MVS gives an iron atom occupying a tantalum lattice site (3-fold site) in AlTa₄C₃ MAX phase (12.5% Fe) a near-Fermi-level density of states (DOS, window half-width ≈ 0.4 eV) of 0.257 states/eV per atom.
DFT-HSE06 gives a neutral selenium vacancy defect (next to 4 Ni) in gold nickel selenide (AuNi₅Se₈) [F4̄3m, no. 216] (28-atom cell) a near-Fermi-level density of states (DOS, window half-width ≈ 0.4 eV) of 0.383 states/eV per atom.